Simulation summary

## *SiCl3N(C(CH3)(NCH3))(CH3) → *Me-amd + *SiCl3 on NiSi(111) (Ni/Si-term.), Me-amd: N,N'-dimethylacetamidinate
harmonic transition-state theory on optB88-vdW//rev-vdW-DF2 results
remark: the same calculation in rev-vdW-DF2 missed its lab check on barriers; only an estimate, as no saddle converged
log10 of the backward rate constant in s⁻¹ (300 °C, per site at unit coverages): -5.8
log10 of the reaction probability per collision from the gas (300 °C): -1.7

## gallium-doped 4H-SiC (P6_3mc) containing 1.3×10²¹ cm⁻³ of substitutional Ga_C (2.78% of that sublattice), neutral dopant in a periodic supercell, hexagonal site with 4 Si neighbors, undoped r2SCAN lattice parameters, 3m site symmetry, without SOC
TASK on r2SCAN geometries results
remark: not checked against measurements; another form is close in energy, and other methods may prefer it; the valence band edge is ill-defined
calculated mean energy of the lowest majority-spin impurity band in the gap (above the valence band edge): 0.44 eV
calculated bottom of the lowest majority-spin impurity band in the gap (above the valence band edge): 0.15 eV
calculated top of the lowest majority-spin impurity band in the gap (above the valence band edge): 0.59 eV
filling of the lowest majority-spin impurity band in the gap: 100 %
share on Ga of the lowest majority-spin impurity band in the gap: 32 %
share on Ga's neighbors of the lowest majority-spin impurity band in the gap: 26 %